r2SCAN gives PbCl2-type thorium disulphide (space group Pnma, No. 62) a VB1–VB2 splitting of 0.05 eV.

r2SCAN gives IrY4 (space group I4/m, No. 87) an average Bader charge of Y of 0.75 e and an average Bader charge of Ir of -3.01 e.

r2SCAN shifted to the HSE06 gap gives K3VO2S2 (space group P21/c) a refractive index n (λ → ∞) of 1.90, an electronic contribution to the dielectric constant of 3.59, a refractive index n (λ = 589 nm) of 1.98, a static electronic birefringence of 0.117, a birefringence at a wavelength of 589 nm of 0.175 and a V-number of 13.

r2SCAN predicts that Pt8Cu2Sn (space group C2/m) has an average Bader charge of Pt of -0.27 e, an average Bader charge of Cu of 0.44 e and an average Bader charge of Sn of 1.26 e.

HSE06 gives Mn7Sb10O18Br8 (space group P-1, No. 2) a largest sphere-integrated Mn moment magnitude of 4.22 μ_B.

r2SCAN predicts that NiCa3Si3 (space group C2/m, No. 12) has an unscreened Drude plasma energy of 3.08 eV, a minimum unscreened plasma energy over polarizations of 1.99 eV, a lowest-energy plasmon of 14.22 eV, a solar absorptivity of the opaque material of 55 %, a daylight transmittance of a 10 nm film of 31 % and a width of the hyperbolic frequency range of 0.03 eV.

r2SCAN gives BaSr3Pd8 (space group R3m) a dip position in the reflection spectrum of 670 nm and a minimum reflectance of the dip of 51 %.

r2SCAN+rVV10 predicts that Nb3FeTe6 (space group P6_322, No. 182) has a cell volume per atom of 24.6 Å³ per atom.